Calculated properties

Within PET-OMat-S (machine-learned potential), Cd2Hg2ZnS5 in Imm2 is found to have a G_Hill of 18.79 GPa, a VRH-averaged elastic modulus E of 50.55 GPa, a ν_VRH of 0.345, a longitudinal wave speed cL in a polycrystal of 3.760 km s⁻¹, a transverse wave speed cT in a polycrystalline solid of 1.829 km s⁻¹ and a Debye temperature from elastic constants of 208.8 K.
Within HSE06, HfIrRhIn in I-4m2 is found to have a calculated VBM–CBM gap of 0.00 eV.
Rb5AgO2Te in P4/mmm was studied in SevenNet-l3i5 (machine-learned potential), where its lowest optical phonon frequency at Γ (imaginary shown as negative) equals 36.80 cm-1.
ferroelectric LiTaO3 in R3c (+4.5% biaxial strain in the (0001) plane) was studied in PET-OMat-S+D3(BJ) (machine-learned potential), where its strain energy equals 27.91 meV atom⁻¹ and its half-trace of the in-plane stress tensor (compression negative) equals 8.750 GPa.
Sn2Be2SSe3 in P3m1 was studied in r²SCAN, where its V/N equals 25.2 A^3/atom.
Within LDA, TiNi6Si4 in P-6m2 is found to have a ΔHf of -0.69 eV/atom.
Within PBEsol, Ta7Mo in Cmmm is found to have a V/N of 17.3 A^3/atom.
Mg2AgInSe4 in I-42m was studied in LAK, where its harmonic mean of the directional hole effective masses equals 0.517 mₑ.